A complex of N at the As position and the H interstitial in cubic gallium arsenide (charge 0, spin 1/2, about C3v symmetry, nucleus: As with 4 Ga at 2.45 Å, 6.08 Å from the atom with the most spin, mean of 3 alike) was studied in hybrid DFT (HSE06), where its C_Q(⁷⁵As) equals -3.84 MHz, its quadrupolar asymmetry parameter η_Q equals 0.55, its net unpaired spin inside the atomic Voronoi polyhedron equals 0.019 electrons, its site-projected net spin of s character (PAW sphere) equals 0.003 electrons and its p-orbital spin population in the atom's PAW sphere equals 0.009 electrons.